Computed values

| compound | symmetry | case | method | remark | result |
|---|---|---|---|---|---|
| neutral Ne atom interacting with a neutral Zr atom in vacuum | - | lowest-lying state found, central collision (b = 0), energy in the centre-of-mass frame | scalar-relativistic Hartree-Fock | not checked against measurements | distance of closest approach (at 1 eV) 2.109 Å; distance of closest approach (at 3 eV) 1.804 Å; distance of closest approach (at 10 eV) 1.490 Å; distance of closest approach (at 30 eV) 1.211 Å; distance of closest approach (at 100 eV) 0.906 Å; distance of closest approach (at 300 eV) 0.682 Å |
| atomic H adsorbed on Si(111), with one CH3 on each top Si atom | - | coverage 0.87 per nm², reacted: CH4 (with CH3 from the surface, unbound) | r2SCAN+rVV10 | not checked against measurements; other products may be lower | reactive adsorption energy from the gas (negative if exothermic) -1.66 eV |
| dissociation of adsorbed SiH3F into SiH3* and F* on Si-terminated Mo5Si3(110) | - | - | harmonic transition-state theory on rev-vdW-DF2 | this method missed its lab check on barriers; it probably has a faster way to split | log10 of the forward rate constant in s⁻¹ (200 °C) 0.2; log10 of the forward rate constant in s⁻¹ (300 °C) 2.4; log10 of the forward rate constant in s⁻¹ (400 °C) 3.9; log10 of the backward rate constant in s⁻¹ (300 °C, per site at unit coverages) 1.3; log10 of the reaction probability per collision from the gas (300 °C) -3.4 |
| HfOsGe | P-62m, no. 189 | geometry optimized at the r²SCAN level | LAK | - | mean Fermi velocity 5.73 ×10⁵ m/s |
| gas-phase reaction [AlEtCl2]2 → 2 AlEtCl2 | - | - | ωB97M(2)//PBE0-D3(BJ) | - | dissociation enthalpy at 298 K 129.8 kJ/mol |
| rutile TiO2 supercell (8 formula units) with 1 Al substituting for Ti and 1 F for O | - | (110) film with in-plane lattice fixed to SnO2, most favorable arrangement found, P1 symmetry, a ≤ b in the ideal rutile frame, one domain, fixed-cell response at 0 K | PBEsol | the same calculation in r2SCAN+rVV10 missed its lab check; the cell is polar, so this may be a frozen ferroelectric's response; undoped rutile TiO2 comes out much too soft | permittivity between fields of ±1 MV/cm (normal to the film) 39.2; polarization induced by 1 MV/cm (normal to the film, in the stiffer sense) 3.25 μC/cm²; energy density stored at 1 MV/cm (normal to the film, in the stiffer sense) 1.61 J/cm³ |
| gaseous AlMe3(SMe2) | - | name: (dimethyl sulfide)trimethylaluminium | binary-encounter-Bethe (BEB) theory on Hartree-Fock orbitals with an ωB97M-V threshold | not checked against measurements | peak total electron-impact ionization cross section 21.9 Å²; electron energy at the peak of the ionization cross section 68 eV |
| neutral Ti atom interacting with a neutral Au atom in vacuum | - | zero of energy at infinitely separated atoms, lowest electronic state obtained | scalar-relativistic PBE0 | not checked against measurements | interaction energy (0.3 Å apart) 9737.7 eV; interaction energy (0.35 Å apart) 6516.6 eV; interaction energy (0.4 Å apart) 4463.2 eV; interaction energy (0.45 Å apart) 3139.4 eV; interaction energy (0.5 Å apart) 2272.7 eV; interaction energy (0.6 Å apart) 1263.2 eV |
| second transition state in the aqueous cleavage of the Si-N bond of Si(OH)3-NH2 (a cluster model of silicon nitride) by water (helped by F⁻) | - | 3 further explicit waters, etchant at 1 mol/L, associative path; at this point: Si-N breaks and H transfer | B3LYP-D4/C-PCM | - | Si-N distance (bond to the leaving group) 2.429 Å; magnitude of the imaginary frequency 194 cm-1 |
| Rh | Fm-3m, no. 225 | randomly located nitrogen interstitial defects (N_i), defect-to-lattice-site ratio 12.0:100, frozen ions, orientationally averaged | PBEsol + Kubo-Greenwood | not checked against measurements | residual resistivity 25.8 μΩ cm; residual resistivity per defect concentration 2.1 μΩ cm per % of sites |
| Pca2₁ Hf0.5Zr0.5O2 with 6.25% Si on the cation sites | - | (111) film with εxx = εyy = -1% in the film plane, one quasirandom Hf15Zr15Si2O64 supercell, monodomain, index 1 for the long axis, index 3 for the polarization direction relative to fluorite | r2SCAN+rVV10 | not checked against measurements | elastic constant C44 84 GPa; elastic constant C55 53 GPa; elastic constant C66 105 GPa |
| adsorbed CH3NH on the Al-terminated γ-TiAl(110) surface | - | - | RPBE//rev-vdW-DF2 | the same calculation in rev-vdW-DF2 missed its lab check | formation energy (against CH4(g), NH3(g) and H2(g)) 0.62 eV |
| RuCp2 adsorbed on amorphous Si3N4 with 4.3 NH2 and 4.3 NH per nm² | - | molecular adsorbate, areal density 0.86 nm⁻² | ωB97M-V//r2SCAN+rVV10 | not checked against measurements; one small patch, and a learned potential made the glass; the surface is metastable, as it has a lower form | adsorption energy (negative if bound) -0.87 eV |
| acac adsorbed on Al-terminated θ-CuAl2(001) precovered with 10.9 O per nm² | - | 1.83 nm² cell, acac: acetylacetonate | optB88-vdW//rev-vdW-DF2 | the same calculation in rev-vdW-DF2 missed its lab check on clean surfaces; the surface itself rearranges; the layer rearranges into a higher form than its reference, and a lower one may exist; an adsorbed state may be short-lived; the layer has a lower arrangement that the search missed; the clean surface's cell may differ in width | change in adsorption energy from the clean surface (positive if weaker) -0.43 eV |
| Σ21 (4-21)[11-2] symmetric tilt grain boundary in bcc Nb | - | - | RPBE | not checked against measurements | work of separation 3.18 J/m² |
| CoSi2 | Fm-3m | Al on Co's site | RPBE | not checked against measurements | formation energy relative to that of Al's most stable site (extreme Co-rich limit, where a native defect costs no energy) 1.75 eV; formation energy relative to that of Al's most stable site (extreme Si-rich limit, where a native defect costs no energy) 0.39 eV; formation energy relative to that of Al's most stable site (chemical potentials midway between their two extremes) 1.07 eV |
| low-density a-InGaZnO4 (ρ = 4.75 g/cm³) | - | O atom (bonded to 1 In and 2 Zn; 2.31 Å from the defect) at an O vacancy (charge +2; the missing O was bonded to 1 In and 1 Ga; nearest metals In at 2.4 Å, Ga at 2.5 Å, In at 3.0 Å, Ga at 3.3 Å and Zn at 3.3 Å) | LAK on r2SCAN geometries | such values missed their lab check; a learned potential made the glass; includes a lasting rearrangement of the glass | quadrupole coupling C_Q of ¹⁷O 4.06 MHz |
| gas-phase silylation Cu(iPr-amd) + SiH4 → Cu(SiH3) + HiPr-amd | - | HiPr-amd: N,N'-diisopropylacetamidine, iPr-amd: N,N'-diisopropylacetamidinate | transition-state theory with Eckart tunneling on r2SCAN-D4//ωB97X-D3(BJ) | not checked against measurements; the pair may be trapped as a complex | log10 of the rate constant in cm³ molecule⁻¹ s⁻¹ (100 °C, high-pressure limit) -9.4; log10 of the rate constant in cm³ molecule⁻¹ s⁻¹ (200 °C, high-pressure limit) -9.5; log10 of the rate constant in cm³ molecule⁻¹ s⁻¹ (300 °C, high-pressure limit) -9.9; log10 of the rate constant in cm³ molecule⁻¹ s⁻¹ (400 °C, high-pressure limit) -10.4 |
| amorphous SiO2 surface with an OH density of 4.1 nm⁻² | - | reaction O-H* + Hf(NO3)4 → O-Hf(NO3)3* + HNO3 at a full inhibitor layer of (dimethylamino)trimethylsilane (bound by SiMe3(NMe2) + H* → SiC3H9* + C2H7N; 2.8 per nm²), supercell area 1.45 nm², p_gas = 10 Pa | transition-state theory on rev-vdW-DF2//r2SCAN+rVV10 | not checked against measurements; one patch of a glass that a learned potential made; the slab has a lower form; with estimated vibrations | log10 of the rate constant of the reaction from the adsorbed state in s⁻¹ (250 °C) -11.2 |
| protolytic elimination of H2 from SiH2I2 + HCOOH to form SiHI2OCHO in the gas phase | - | - | ωB97M-V//ωB97X-D3(BJ) | this method missed its lab check on activation energies | activation enthalpy at 298 K (from separated reactants, singlet path) 90.3 kJ/mol |
| gas-phase dissociative ionization e⁻ + AlPhCl → AlCl + Ph⁺ + 2 e⁻ | - | - | CCSD(T)//ωB97X-D3(BJ) | not checked against measurements | thermochemical threshold energy at 0 K 10.13 eV |
| Pt9Cu3B5 | P-62m, no. 189 | geometry optimized at the r²SCAN level | HSE06 | - | mean Fermi velocity 6.08 ×10⁵ m/s |
| InAs (F-43m) at a substitutional S doping level of 6.6×10²⁰ cm⁻³ (As-site dopant fraction x = 3.7%) | - | neutral dopant repeated periodically, cell clamped at the dopant-free r2SCAN+rVV10 lattice, SO coupling ignored | HSE06 on r2SCAN geometries | not checked against measurements | shift of the valence band edge on doping (aligned at the host's cores) -0.073 eV; spectral weight kept by the valence band edge 96 %; share of the valence band edge on S 1.0 %; shift of the conduction band edge on doping (aligned at the host's cores) -0.161 eV; spectral weight kept by the conduction band edge 96 %; share of the conduction band edge on S 2.2 % |
| wurtzite AlN | P63mc | Si on Al's site, in its lowest form at each charge | HSE06 | a charge isn't stable at this strain; not checked against measurements | transition level above the valence band top at +2% biaxial strain in the (001) plane (+1/-1) 5.231 eV |
| bare β-Mo2N(001) | - | surface Mo atom (bonded to 2 N; 0.4 Å below the surface's top heavy atom; one of 8 alike) | r2SCAN+rVV10 | - | bond length Mo-N 2.16 Å |
| cyclo[CH2CH2CH2CHCH] adsorbed on Si/Ti-terminated C54-TiSi2(131) (axes a < b < c) | - | - | detailed balance with unit sticking on optB88-vdW//rev-vdW-DF2 | the same calculation in rev-vdW-DF2 missed its lab check on binding energies | log10 of the desorption rate constant in s⁻¹ (200 °C) 5.3; log10 of the desorption rate constant in s⁻¹ (300 °C) 7.5; log10 of the desorption rate constant in s⁻¹ (400 °C) 9.1 |
| a-In–Ga–Zn–O with cation ratio In:Ga:Zn = 4:2:3 | - | O atom (bonded to 2 Ga and 2 Zn; 3.98 Å from the defect) at interstitial H (charge -1; as a hydroxyl; nearest metals Zn at 2.4 Å, Zn at 2.6 Å, Ga at 2.7 Å, In at 2.8 Å and In at 2.8 Å) | r2SCAN | such values missed their lab check; a learned potential made the glass; metals trap two of the electrons, and in HSE06 such forms are almost never as stable as charge +1 | quadrupole coupling C_Q of ¹⁷O -2.79 MHz; field-gradient asymmetry η 0.25 |
| pre-reactive complex for the oxidative addition reaction Ru(CO)3 + N2H4 → Ru(NH2)2(CO)3 in the gas phase | - | singlet spin state | ωB97M-V//ωB97X-D3(BJ) | not checked against measurements | enthalpy at 298 K relative to the separated reactants -143.7 kJ/mol |
| B33 HfPt | Cmcm | r2SCAN structure, axes a < c < b | LAK + Boltzmann transport with a constant mean free path | not checked against measurements; the lattice has imaginary phonons at 295 K in one or more functionals | transverse orbital magnetoresistance Δρ/ρ (averaged over three axes, with field times mean free path at 100 T nm) 1.3 %; transverse orbital magnetoresistance Δρ/ρ (averaged over three axes, with field times mean free path at 1000 T nm) 38 %; longitudinal orbital magnetoresistance Δρ/ρ (averaged over three axes, with field times mean free path at 100 T nm) 0.66 %; longitudinal orbital magnetoresistance Δρ/ρ (averaged over three axes, with field times mean free path at 1000 T nm) 15 % |
| an isolated pair of neutral Pd and Pt atoms | - | lowest electronic state found, classical scattering by the repulsive part of the potential, by centre-of-mass energy | scalar-relativistic CCSD(T) | not checked against measurements | momentum-transfer cross section (at 100 eV) 5.26 Å² |
| Ir | Fm-3m, no. 225 | vacancy-assisted Ti migration, on the Ir sublattice, in a pair with one Ir vacancy | RPBE on r2SCAN geometries | the same calculation in r2SCAN missed its lab check on differences between solutes; a lower, disordered structure isn't counted | activation energy of diffusion with equilibrium vacancies 4.04 eV; activation energy of diffusion at a fixed vacancy concentration 2.56 eV |
| a-In–Ga–Zn–O with cation ratio In:Ga:Zn = 1:3:2 | - | O atom (bonded to 1 Ga and 3 Zn; 2.77 Å from the defect) at an O vacancy holding two H (charge 0; as two H on metals; the missing O was bonded to 1 In, 1 Ga and 2 Zn; nearest metals Zn at 1.7 Å, Ga at 1.9 Å, Zn at 2.3 Å, In at 2.4 Å and Zn at 3.5 Å) | r2SCAN | such values missed their lab check; a learned potential made the glass | quadrupole coupling C_Q of ¹⁷O 2.80 MHz; field-gradient asymmetry η 0.67 |